Task: estimate the DFT-r2SCAN result for RbKCdH4 in Cmcm.
Answer: Rb 4p PDOS per atom integrated over occupied states 6.0, centroid of the occupied Rb 4p PDOS (E_VBM = 0) -10.42 eV, K 3p PDOS per atom integrated over occupied states 6.0, centroid of the occupied K 3p PDOS (E_VBM = 0) -13.14 eV, Cd 4d PDOS per atom integrated over occupied states 10 and centroid of the occupied Cd 4d PDOS (E_VBM = 0) -6.97 eV